## one added water molecule (whole or as two hydroxyls) in amorphous In-Zn oxide (In:Zn = 5:1), at a site beside a void where it rests at charge 0 as two hydroxyls, with O bonded to In at 2.25 Å, In at 2.33 Å, In at 2.36 Å, and O bonded to In at 2.18 Å, In at 2.28 Å, In at 2.35 Å
HISS results
remark: a learned potential made the glass; not checked against measurements, and a related check on crystals missed; one site in one model
energy difference ΔE (two hydroxyls minus intact molecule): -1.21 eV

## one added water molecule (whole or as two hydroxyls) in amorphous In-Zn oxide (In:Zn = 2:1), at a site beside a void where it rests at charge 0 as two hydroxyls, with O bonded to Zn at 2.05 Å, In at 2.16 Å, In at 2.22 Å, and O bonded to Zn at 1.93 Å, In at 2.12 Å
r2SCAN results
remark: a learned potential made the glass; not checked against measurements, and a related check on crystals missed; one site in one model
energy difference ΔE (two hydroxyls minus intact molecule): -0.24 eV

## one added water molecule (whole or as two hydroxyls) in amorphous In-Ga oxide (In:Ga = 1:2), at a site beside a void where it rests at charge 0 as two hydroxyls, with O bonded to Ga at 1.84 Å, Ga at 1.94 Å, and O bonded to Ga at 1.93 Å, Ga at 2.01 Å
HISS results
remark: a learned potential made the glass; not checked against measurements, and a related check on crystals missed; one site in one model
energy difference ΔE (two hydroxyls minus intact molecule): -0.81 eV

## H2O impurity (one molecule, intact or as two OH) in amorphous InGaZnO4 from a 270 K/ps quench, void-adjacent site average
HSE06 (relaxed in HSE06) results
remark: a learned potential made the glass; not checked against measurements, and a related check on crystals missed
energy difference ΔE (two hydroxyls minus intact molecule): -0.70 eV